At the GGA-PBEsol level, NaLi3Sr2S4 (space group Cm, no. 8) shows a lowest optical phonon at the zone centre (negative if imaginary) of 93.85 cm⁻¹, a mean electronic relative permittivity of 4.300 and a long-wavelength refractive index (mean over directions) of 2.074.

According to r2SCAN+rVV10, Ti4Cr (space group I4/m, no. 87) has a calculated band gap of 0.00 eV.